| compound | space group | case | theory | remark | result |
|---|---|---|---|---|---|
| InGaAs2 | Aem2 | -1% uniaxial strain along [001] | r2SCAN | - | V/N 25.4 Å³ per atom |
| PbSi4C4Sn | P3m1 | - | rev-vdW-DF2 | - | cell length a 3.199 angstrom; length of lattice vector c 16.84 angstrom; mass per unit volume 5.410 g/cc; average distance from each atom to its closest neighbor 2.001 angstrom; shortest bond length from Sn to its first coordination sphere 2.083 angstrom; maximum distance from Sn to its first-shell neighbors 2.215 angstrom |
| Fe5Co6Pt2Ni | P4mm | - | optB88-vdW | - | net magnetic moment μ 1.77 μB/atom |
| LiAlS2 | R-3m | - | LDA | - | m_h* (harmonic average over directions) 0.633 m₀; G_VRH 52.10 GPa; modulus of elasticity (Hill average) 125.5 GPa; c11 177.9 GPa; c12 42.26 GPa |
| Sc7InN8 | C2/m | +1% biaxial strain in the (010) plane | PBE | doubtful | average electron effective mass 0.28 m₀ |
| TiTaAlC | P-6m2 | - | r2SCAN | - | electronic DOS in a window of about ±0.4 eV centered on the Fermi energy 0.322 states/eV per atom; E_rel (reference: P-3m1 ordering, 0% unlike pairs) 4.198 meV/atom |
| HfSnSi2O8 | I-4m2 | - | PBE | - | bulk elastic modulus 198 GPa |
| Fe2Pt2PdNi | Cm | +1.2% uniaxial strain along [100] | LDA | - | net magnetic moment μ 1.19 μB/atom |
| Al4HfTiO10 | Amm2 | -1.2% biaxial strain in the (001) plane | LAK | - | theoretical minimum direct band gap 3.913 eV |
| ScTaO4 | P2_1/c | -2.4% biaxial strain in the (001) plane | PET-OMat-S (machine-learned potential) | - | V/N 11.7 Å³ per atom |
| ordered Sn0.5Si0.5O2 | C2 | - | LDA | - | m_h* (harmonic average over directions) 1.958 m₀ |
| SrMgGe | F-43m | - | LDA | - | V/N 27.1 Å³ per atom |